Calculated properties

Task: estimate the DFT-LDA result for a neutral P interstitial in In3Al5PAs7 (space group Cm) (48-atom cell, from the pure elements) (remark: doubtful: it includes the strain energy of another functional's geometry).
Answer: E_f 2.14 eV